When InGa₂AlO₆ (Cm) is calculated with MACE-MPA-0+D3(BJ) (machine-learned potential), the shear modulus (VRH average) is 71.46 GPa and the Young's modulus E in the Hill approximation is 183.7 GPa.

When Al₃PAsSb (P3m1) is calculated with PET-MAD-S 1.6 (machine-learned potential), the shear modulus (VRH average) is 35.94 GPa, the Young's modulus E in the Hill approximation is 90.83 GPa, the C11 is 114.4 GPa, the C12 is 39.76 GPa, the C13 is 33.58 GPa and the C33 is 134.7 GPa.